Calculations on As replacing Ge (4-fold site) in ZrCuGe2 in P4/nmm, no. 129 (1 in 16) with GAM (remark: doubtful: it includes the strain energy of another functional's geometry) yield a ΔE_sub of 0.02 eV.
Calculations on a (100) surface slab of SrMgAg (about 9 Å thick (on the ordered crystal's own axes), with Cu for the outermost Ag) with HSE yield a N(E) within ~0.2 eV of EF of 0.453 states/eV per atom.
Calculations on the (110) surface of WRhPt in I4mm, no. 107 (3.9 Å film) with vdW-DF2 (remark: doubtful) yield a N(E) within ~0.2 eV of EF of 0.951 states/eV per atom.
Calculations on Ti replacing Nb in Nb2PdAl3 in P63/mmc, no. 194 (1 in 12) with r²SCAN yield a ΔE_sub of 0.17 eV.
Calculations on a neutral Sn vacancy (site 1 of 6) in Sn6GeSi9 in Cm (48-atom cell, from the pure elements) with optPBE-vdW (remark: doubtful: it includes the strain energy of another functional's geometry) yield a defect formation energy of 1.31 eV.
Calculations on Co substituting for Hg in zinc-blende HgSe in F-43m (6.25% Co) with r2SCAN+rVV10 yield a net spin magnetization integrated over the cell of 2.926 Bohr magnetons and a highest spin moment of any atom of 2.368 Bohr magnetons.
With r2SCAN+SOC, we obtain for the (100) surface of SrCuGa2Al in I-4m2, no. 119 (8.4 Å film) a N(E) within ~0.2 eV of EF of 0.484 states/eV per atom.
With r²SCAN, we obtain for the (11-20) surface of MgYCuP2 in P3m1, no. 156 (4.0 Å film) an ionization potential (IP) of 4.23 eV.
With HSE, we obtain for a neutral Al antisite on the Y site in Y3RhAl3Sn2 in P31m, no. 157 (27-atom cell, from the pure elements) (remark: doubtful: it includes the strain energy of another functional's geometry) a defect formation energy of 2.53 eV.
Calculations on Pt6Te7I in Pm, no. 6 (middle pair) with HSE yield a N(E) within ~0.4 eV of EF of 0.324 states/eV per atom.
With r2SCAN+rVV10, we obtain for a neutral Sn antisite on the Ge site (site 5 of 6) in SnGe3 in P3m1, no. 156 (32-atom cell, Sn-rich) (remark: doubtful: it includes the strain energy of another functional's geometry) a defect formation energy of 0.16 eV.
Calculations on the (100) surface of SrGaN in P4/nmm (5.7 Å film) with r²SCAN yield an electron affinity (EA) of 3.26 eV.
Calculations on the (100) surface of Cs2PtHgBr6 in I4/mmm, no. 139 (15.6 Å film) with r²SCAN yield a theoretical E_gap of 1.29 eV.
With GGA-PBEsol, we obtain for a neutral Ta vacancy (site 1 of 2) in HfTa3C4 in Cmmm (32-atom cell) a N(E) within ~0.4 eV of EF of 0.240 states/eV per atom.
Calculations on a neutral Ta vacancy (site 2 of 2) in Ta2WMoN4 in P2/m, no. 10 (32-atom cell) with r2SCAN+rVV10 yield a N(E) within ~0.4 eV of EF of 0.341 states/eV per atom.
Calculations on a neutral Al antisite on the Ga site (site 1 of 2) in Ir4Ga3Al in P4/mmm, no. 123 (32-atom cell, from the pure elements) with r2SCAN+SOC (remark: doubtful: it includes the strain energy of another functional's geometry) yield a defect formation energy of -1.12 eV.
With r²SCAN, we obtain for Cl substituting for O in BeO in F-43m (1 in 27) (remark: doubtful) a net spin magnetization integrated over the cell of 0.407 Bohr magnetons and a highest spin moment of any atom of 0.005 Bohr magnetons.
With HSE12s, we obtain for the (10-10) surface of TiMoSi in P-62m (11.9 Å film) a WF of 4.29 eV.
Calculations on the (110) surface of ZrTa5Nb4 in P4/mmm, no. 123 (9.3 Å film) with HSE yield a theoretical E_gap of 0.00 eV.
With LDA, we obtain for the (100) surface of Cr8N in P42/mnm, no. 136 (4.1 Å film) a theoretical E_gap of 0.00 eV.
With HSE, we obtain for alpha-GeSe a theoretical width of the largest electronic gap close to EF of 1.371 eV and a theoretical gap between the highest occupied and lowest unoccupied levels of 1.371 eV. Measurements on it find a band gap of 1.1 eV (orthorhombic, indirect).
Calculations on MnNi in Pmma, no. 51 with LDA yield a net spin moment of 0.00 μB per atom.
Calculations on V5B2P in I4/mcm with GGA-PBEsol yield a N(E) within ~0.4 eV of EF of 0.363 states/eV per atom.
With GGA-PBEsol, we obtain for Mn4Al3Zn in I4/mmm, no. 139 a theoretical E_gap of 0.00 eV.